DFT results

* PtNiCuAl (space group Pmmm, No. 47): optPBE-vdW lowest optical phonon at the zone centre (negative if imaginary) 115.2 cm⁻¹